Ba2MgWO6 (Fm-3m): theory against experiment

Thermal expansion at 300 K. Experiment gives 12 10⁻⁶/K (cubic perovskite, 298 to 1473 K). Calculations give 9.9 10⁻⁶/K with a learned potential, quasi-harmonic to first order, on a structure that the potential relaxed and DFT didn't.